Calculated properties

alpha-aluminium oxide in R-3c, Cu on the Al site (Cu(Al)), spin-polarized, total moment 2 μB at charge state 0 and 1 μB at charge state -1 by DD-r²SCAN → transition level ε(0/-) measured from the VBM 3.37 eV, transition level ε(0/-) measured down from the CBM 6.78 eV
reaction MoCp2Cl2* → Mo(cyclo[CCHCHCHCH])CpCl2* + H* on Mo(110) precovered with 9.1 CO per nm², simulation cell of 1.75 nm² in the surface plane by optB88-vdW//rev-vdW-DF2 (remark: the same calculation in rev-vdW-DF2 missed its lab check on clean surfaces' barriers; it binds differently on the clean surface) → transition-state energy relative to that on the clean surface, both referenced to the gas phase 1.39 eV
splitting of surface-bound SiCl2I2 into surface-bound SiCl2I and one iodine adatom on the nickel/silicon-terminated (010) face of NiSi (b the shortest axis, c the longest) by harmonic transition-state theory on RPBE//rev-vdW-DF2 → 300 °C reverse rate constant per site at unit coverages, log10(k/s⁻¹) 0.0, log10 of the reactive uptake coefficient per gas-surface collision at T = 300 °C -9.2
normal Si-Si bond with an extra Cl atom near the interface of SiO2 on the (001) face of Si0.75Ge0.25 strained to Si, z = 1.6 Å into Si0.75Ge0.25, with z = 0 at interface 1 by HISS (remark: one site in one model; the passivant doesn't stay bonded at the defect; the defect moves or rebonds away from this site; its depth differs with its charge; not checked against measurements) → Eb(Cl) at constant q = +1 (vs. free Cl atom, Eb > 0 means bound) 2.74 eV, Eb(Cl) at constant q = 0 (vs. free Cl atom, Eb > 0 means bound) 1.55 eV, binding energy of Cl in the p-type limit (EF at the Si0.75Ge0.25 VBM, free-atom reference, positive if bound) 1.72 eV, binding energy relative to an isolated Cl atom with the Fermi level at midgap of Si0.75Ge0.25 (positive = bound) 1.55 eV
reaction Ru(CH3)Cp(CO)2* → RuCp(CO)2* + CH3* on Ru(0001) precovered with 10.1 H per nm², simulation cell of 1.59 nm² in the surface plane by harmonic transition-state theory on optB88-vdW//rev-vdW-DF2 (remark: the same calculation in rev-vdW-DF2 missed its lab check on clean surfaces' barriers; the search may have missed a lower arrangement of the layer; may be too fast, as any rise to the separated fragments isn't counted) → log₁₀ of the forward rate constant kf (s⁻¹) at 200 °C 8.4, log₁₀ of the forward rate constant kf (s⁻¹) at 300 °C 9.2, log₁₀ of the forward rate constant kf (s⁻¹) at 400 °C 9.8, log10 of the reactive sticking probability at 300 °C, assuming no blocking by the layer 0.0
bare W(110), Si atom (in SiH; bonded to H, and to 4 W of the surface) of the adsorbed product of the step SiH3* → SiH2* + H* (earlier: SiH4 dissociates at its bond to H), coverage 0.88 per nm² by RPBE ΔSCF on r²SCAN+rVV10 geometries (remark: not checked against measurements; the product may have lower forms) → XPS chemical shift of Si 2p3/2 vs. Si bonded to 4 H in SiH4(g) (adsorbate-free surface work function added) -3.11 eV
free-standing (01-11) film of 6 cation layers cut from hexagonal (P-3m1) La2O3, 2×1, each face 3 × (O → 2 F) per 55 Å² cell, cell for indices 3.9 × 3.9 × 6.1 Å by r²SCAN+rVV10 (remark: not checked against measurements) → average bond length of fluorine bonded to 6 cations within the film 2.72 angstrom, Bader charge of interior F coordinated by 6 cations, averaged -0.82 e
reaction chd* → cyclo[CH2CHCHCHCHCH]* + H* on Si/Ti-terminated Ti5Si3(0001), chd: 1,3-cyclohexadiene by harmonic transition-state theory on rev-vdW-DF2 (remark: this method missed its lab check on barriers; the program warned about an electronic state) → log₁₀ of the forward rate constant kf (s⁻¹) at 200 °C 7.1, log₁₀ of the forward rate constant kf (s⁻¹) at 300 °C 8.3, log₁₀ of the forward rate constant kf (s⁻¹) at 400 °C 9.2, 300 °C reverse rate constant per site at unit coverages, log10(k/s⁻¹) -1.7, log10 of the reactive uptake coefficient per gas-surface collision at T = 300 °C 0.0
cleavage of the In–P bond by aqueous OH⁻ in the InCl2(H2O)-PH2 cluster model of InP, with 3 extra water molecules treated explicitly, 1 mol L⁻¹ etchant, via hydrolysis by r²SCAN-D4/SMD//B3LYP-D4 (remark: this method missed its lab check; in ωB97M-V/SMD it lies below a neighboring minimum, so is no barrier from that side; includes the metal's uptake of water; the metal may hold too few waters) → Gibbs energy of the In–P cleavage transition state (TS2) at 25 °C measured from the reactants at infinite separation -12.7 kJ mol⁻¹
gaseous PFCl, name: chlorofluorophosphorus by G0W0@ωB97X-D3(BJ)//ωB97X-D3(BJ) (remark: not checked against measurements) → ionization energy of occupied level 7, counted from the highest, degenerate levels grouped 16.4 eV, ionization energy of occupied level 8, counted from the highest, degenerate levels grouped 16.5 eV, ionization energy of occupied level 9, counted from the highest, degenerate levels grouped 16.9 eV, ionization energy of occupied level 10, counted from the highest, degenerate levels grouped 17.1 eV, ionization energy of occupied level 11, counted from the highest, degenerate levels grouped 17.2 eV, ionization energy of occupied level 12, counted from the highest, degenerate levels grouped 20.4 eV
I adsorbed on clean ZrN(100), coverage 2.4 nm⁻², lateral cell area of 0.84 nm² by rev-vdW-DF2//r²SCAN+rVV10 → Φ 4.69 eV, change in work function from the unmodified surface 1.97 eV
amorphous SiO2 surface carrying 4.1 × 10¹⁴ OH/cm², band of the symmetric Si-C stretch of CH3 bonded to Si (mixed with the motion of the slab's own bonds; one mode per cell) at the reacting site after the step O-H* + SiMe3(OEt) → O-SiMe2(OEt)* + CH4, lateral cell size 1.5 nm² by rev-vdW-DF2 (remark: not checked against measurements; one small patch, and a learned potential made the glass; the product may have lower forms; less sure, as it couples to atoms that were held) → IR intensity per cell with the field normal to the surface 0.0 km/mol
diffusion of the Si vacancy along the coincidence interface of tetragonal WSi2(110) with Ti-terminated TiN(111), coincidence-site match of 4:9 surface cells, θ = 0.2°, TiN strain 1.2%, 0.4% by RPBE (remark: the same calculation in r2SCAN missed its lab check; an idealized interface) → migration barrier in the easiest direction minus the bulk's, plus the segregation energy 0.46 eV
silicon (Si), H-S pair (H(i)–S(Si)), lowest-energy structure taken separately for each charge by DD-r²SCAN → P_min (q = +1, EF at VBM), lowest principal value of the elastic dipole tensor Pij (P > 0 for expansion) 1.0 eV, second-largest principal value of the elastic dipole tensor Pij at q = +1 with the Fermi level at the valence band edge (positive sign for expansion) 1.0 eV, maximum eigenvalue of the elastic dipole tensor Pij for q = +1 and EF = E_VBM (positive = expansive) 7.6 eV
In-Ga-Zn oxide (amorphous, 2:1:3 metal atomic ratio), In atom (bonded to 6 O; 3.95 Å from the defect) at an O vacancy holding two H (charge +2; as one H on metal and a hydroxyl; the missing O was bonded to 1 Ga and 3 Zn; nearest metals Zn at 1.9 Å, Zn at 2.0 Å, Zn at 2.3 Å, Ga at 3.1 Å and Zn at 3.4 Å) by HSE06 on r²SCAN geometries (remark: such values missed their lab check, which had only other elements; a learned potential made the glass) → QCC C_Q for In-115 255 MHz
bixbyite indium sesquioxide in Ia-3, C on the O site (C(O)), charge +3, spin 1/2, about C1 symmetry, nucleus: O with 4 In at 2.16 to 2.24 Å, 3.35 Å from the atom with the most spin by HSE06 (remark: this charge is never the stable one) → PAW-sphere p spin population of the atom 0.039 electrons
β-Si3N4(0001) surface terminated with 6.0 NH2 and 6.0 NH per nm², band of the symmetric N-H stretch of weakly hydrogen-bonded NH2 bonded to Hf and Si (one mode per cell) at the reacting site after the step N-H* + Hf(NMe2)4 → N-Hf(NMe2)3* + HNMe2, lateral cell size 1.5 nm² by PBEsol (remark: not checked against measurements; the product may have lower forms; rough, from few k-points) → sum of the two in-plane components of the infrared intensity per cell 24 km/mol
germanium (Ge), Ga-Al pair (Ga(Ge)–Al(Ge)), spin-polarized, total moment 1 μB at charge state -1 and 0 μB at charge state -2 by HSE06 (remark: the pair isn't bound at some charges; from an extrapolated curve; such values missed their lab check) → relaxation energy in charge state -1, from the equilibrium geometry of charge state -2 0.12 eV, dimensionless Huang–Rhys coupling constant S for the defect relaxing in charge state -1 from its charge -2 geometry 7.9
hafnium dioxide (HfO2) in Pca21, Si-La pair (Si(Hf)–La(Hf)), charge 0, spin 1/2, about C1 symmetry, nucleus: O with 1 O at 2.09 Å and 3 Hf at 2.14 to 2.23 Å, with the most spin by HSE06 (remark: a lower, rearranged state exists; the electron may be partly the host's own) → oxygen-17 hyperfine interaction tensor eigenvalue closest to zero 27.3 MHz, ¹⁷O principal hyperfine coupling constant (middle by magnitude) 28.0 MHz, ¹⁷O A-tensor eigenvalue of largest magnitude -276 MHz, core-polarization contribution to the ¹⁷O isotropic hyperfine coupling constant 86.6 MHz
interstitial H near the interface of amorphous La2O3 on amorphous SiO2, 4.2 Å into the amorphous SiO2 from interface 1, bonded to 1 O at charge +1, bonded to 1 Si at charge -1 by r2SCAN (remark: one site in one model; shallow levels aren't counted; its depth differs with its charge) → most stable defect charge state with the Fermi energy at the amorphous La2O3 valence-band edge 1 e, thermodynamically stable charge state for EF at the a-La2O3 CBM -1 e
layered hexagonal GaN alloyed with Mg and Ti (8.33% and 8.33% of the cation sublattice, respectively), flat layers imposed, in-plane lattice fixed to that of wurtzite (0001) at +2% biaxial strain, one Ga40Mg4Ti4N48 special quasirandom structure by LDA (remark: not checked against measurements) → energy relative to the wz film 347.9 meV per formula unit
amorphous GaZnO_x (Ga/Zn = 5/1), O atom (bonded to 3 Ga at 1.84 to 1.96 Å), defect-free, melt-quenched sample 4 by LAK on r²SCAN geometries (remark: such values missed their lab check; a learned potential made the glass) → NQCC C_Q for ¹⁷O 4.87 MHz
zinc(II) oxide (ZnO), N-Cu pair (N(O)–Cu(Zn)), charge -1, spin 1/2, about C3v symmetry, nucleus: Zn with 4 O at 1.95 to 1.99 Å, 3.22 Å from the atom with the most spin, mean of 6 alike by r²SCAN on HSE06 geometries → zinc-67 nuclear quadrupole coupling constant (NQCC) -5.09 MHz, Voronoi spin population of the atom -0.001 electrons
titanium disilicide (TiSi2) in Cmcm, Cr in solid solution, rich limits from the elemental reference phases or the onset of spontaneous vacancy formation, neglecting secondary compound phases by optB86b-vdW on r²SCAN geometries (remark: the same calculation in r2SCAN missed its lab check; this route is in doubt) → Ti-rich equilibrium activation enthalpy of diffusion via V_Ti, with its most stable site as the zero of energy 8.83 eV, activation energy for Ti-vacancy-mediated diffusion at equilibrium under Si-rich conditions, referenced to the most stable site 5.52 eV